Simulation summary

PBEsol gives PbTeWO6 (P3) a C33 of 46.14 GPa, a C44 of 29.37 GPa, a Hill-averaged Poisson ratio of 0.266, a longitudinal acoustic velocity (polycrystalline average) of 3.498 km/s, a transverse sound velocity v_t of the polycrystalline aggregate of 1.974 km/s and a Θ_D (elastic) of 265.4 K.

rev-vdW-DF2 predicts that SrBaSbBr (R3m) has a C33 of 29.10 GPa, a C44 of 15.58 GPa, a Hill-averaged Poisson ratio of 0.257, a longitudinal acoustic velocity (polycrystalline average) of 3.071 km/s, a transverse sound velocity v_t of the polycrystalline aggregate of 1.755 km/s and a Θ_D (elastic) of 169.7 K.